First-principles data

| Crystal | Symmetry | Theory | Lowest zone-centre optic mode frequency (negative when imaginary) [cm-1] |
|---|---|---|---|
| Ag1 Cl3 K1 | R-3c, No. 167 | PET-OMat-S (machine-learned potential) | -78.76 |